DFT results

SevenNet-0 (machine-learned potential) gives beta-HfMo2O8 (space group C2/c) (+2% biaxial strain in the (001) plane, other dimensions held) an energy difference ΔE with respect to the unstrained lattice of 7.007 meV/atom and an average in-plane stress (tensile positive) of 3.974 GPa.
PET-OMat-S (machine-learned potential) gives Al2Ga4PAs5 (space group Cm) (+1.5% isotropic strain within the (100) plane) an energy difference ΔE with respect to the unstrained lattice of 4.637 meV/atom and an average in-plane stress (tensile positive) of 2.094 GPa.
GGA-PBEsol gives Ti2SrBaO6 (space group P4/mmm) (+1% uniaxial deformation along [001]) an energy difference ΔE with respect to the unstrained lattice of 0.975 meV/atom and a tension-positive uniaxial stress of 2.667 GPa.
PET-OMAD-S (machine-learned potential) gives PdK2C2 (space group P-3m1) (-0.75% isotropic strain within the (10-10) plane) an energy difference ΔE with respect to the unstrained lattice of 1.426 meV/atom and an average in-plane stress (tensile positive) of -1.237 GPa.
SevenNet-l3i5 (machine-learned potential) predicts that Al4InP5 (space group R3m) (-3% uniaxial deformation along [0001]) has an energy difference ΔE with respect to the unstrained lattice of 8.423 meV/atom and a tension-positive uniaxial stress of -4.068 GPa.
PET-MAD-S 1.6 (machine-learned potential) predicts that InGaAlN3 (space group Cm) (+2.4% uniaxial strain along [100]) has an energy difference ΔE with respect to the unstrained lattice of 5.388 meV/atom and a tension-positive uniaxial stress of 5.909 GPa.
MACE-MPA-0 (machine-learned potential) predicts that CdZn3O4 (space group Pm) (+2% uniaxial strain along [010]) has an energy difference ΔE with respect to the unstrained lattice of 1.545 meV/atom and a tension-positive uniaxial stress of 1.845 GPa.
CHGNet 0.3.0+D3(BJ) (machine-learned potential) predicts that SnCa2O4 (space group Pbam) (+2.4% [100]/[010] shear strain) has an energy difference ΔE with respect to the unstrained lattice of 1.406 meV/atom and a τ of 1.427 GPa.
SevenNet-l3i5 (machine-learned potential) gives In4AlGa3P6As2 (space group Pm) (-2.4% biaxial strain in the (001) plane, other dimensions held) an energy difference ΔE with respect to the unstrained lattice of 12.52 meV/atom and an average in-plane stress (tensile positive) of -3.546 GPa.
MACE-MPA-0 (machine-learned potential) gives a free-standing 2D crystal of GeSSe (biaxial in-plane strain ε = +3%) an energy difference ΔE with respect to the unstrained lattice of 17.13 meV/atom and a mean in-plane stress (σ_xx + σ_yy)/2 (negative in compression) of 2.353 N/m.
GGA-PBEsol gives Ti2LaNaO6 (space group I-42m) (+3% [110]/[001] shear strain) an energy difference ΔE with respect to the unstrained lattice of 2.908 meV/atom and a τ of 2.822 GPa.
GFN1-xTB (tight binding) predicts that Si5GeN8 (space group Pm) (-1.5% uniaxial deformation along [100]) has an energy difference ΔE with respect to the unstrained lattice of 1.602 meV/atom and a tension-positive uniaxial stress of -2.920 GPa.
GFN1-xTB (tight binding) predicts that MoWSe4 (space group P-6m2) (-1.2% isotropic strain within the (0001) plane) has an energy difference ΔE with respect to the unstrained lattice of 3.064 meV/atom and an average in-plane stress (tensile positive) of -2.168 GPa.
GGA-PBE gives MgSiN2 (space group R3m) (-1.5% isotropic strain within the (0001) plane) an energy difference ΔE with respect to the unstrained lattice of 6.210 meV/atom and an average in-plane stress (tensile positive) of -6.023 GPa.
rigid-ion Morse (force field) gives GeSi2O6 (space group C222) (+3% uniaxial strain along [001]) an energy difference ΔE with respect to the unstrained lattice of 3.776 meV/atom and a tension-positive uniaxial stress of 2.833 GPa.
PBE+D3(BJ) predicts that ZrCl4 (space group P2/c) (+2.4% [001]/[010] shear strain) has an energy difference ΔE with respect to the unstrained lattice of 0.482 meV/atom and a τ of 0.254 GPa.